DFT results

MgGeN2 [R-3m] | PBEsol (remark: without LO-TO splitting) | highest zone-center phonon frequency: 670 cm-1
zincblende MgSe, (111) biaxial strain, ε = +1.5% | PBEsol+D3 (remark: without LO-TO splitting) | highest zone-center phonon frequency: 284 cm-1
NiCo4 [Immm], (100) biaxial strain, ε = -1.2% | MEAM (force field) (remark: without LO-TO splitting) | highest zone-center phonon frequency: 330 cm-1
AlZn3Cd2 [R-3m] | PET-MAD-S 1.6 (machine-learned potential) (remark: without LO-TO splitting) | highest zone-center phonon frequency: 304 cm-1
Bi2Au2O2SSe [P4mm], same cell size and shape as Ag2Bi2O2SSe | rVV10 (remark: without LO-TO splitting) | highest zone-center phonon frequency: 388 cm-1
ordered CdS0.25Te0.75 [Amm2] | Stillinger-Weber (force field) (remark: without LO-TO splitting) | highest zone-center phonon frequency: 337 cm-1
IrPtMo6 [Pm-3] | PBEsol (remark: without LO-TO splitting) | highest zone-center phonon frequency: 274 cm-1
AlBN2 [Pmn2_1], (001) biaxial strain, ε = -1% | PBEsol (remark: without LO-TO splitting) | highest zone-center phonon frequency: 1020 cm-1
RbAg2AuS2 [C2/m], +0.8% biaxial strain in the (010) plane | r²SCAN (remark: without LO-TO splitting) | highest zone-center phonon frequency: 346 cm-1
InGaPAs [P3m1], -0.8% biaxial strain in the (10-10) plane | PBEsol (remark: without LO-TO splitting) | highest zone-center phonon frequency: 359 cm-1
CdZn3Mg2S2Se4 [P1], (100) biaxial strain, ε = -1.5% | PBEsol (remark: without LO-TO splitting) | highest zone-center phonon frequency: 358 cm-1
HfZr3W4N4 [I4mm] | MACE-MPA-0 (machine-learned potential) (remark: without LO-TO splitting) | highest zone-center phonon frequency: 523 cm-1
Zn3Hg2STe4 [R3m], same cell size and shape as Cd2Zn3STe4 | PBEsol (remark: doubtful: differences from other cells or methods may come from unequal k-meshes, smearings or other settings; without LO-TO splitting) | highest zone-center phonon frequency: 301 cm-1
GaRe5 [Cmmm], same cell size and shape as Mn5Ga | PBEsol (remark: without LO-TO splitting) | highest zone-center phonon frequency: 378 cm-1
In4TiN5 [I-4m2] | PBEsol (remark: without LO-TO splitting) | highest zone-center phonon frequency: 570 cm-1
PtRhTi2Ge2 [P-6m2] | PBEsol (remark: without LO-TO splitting) | highest zone-center phonon frequency: 291 cm-1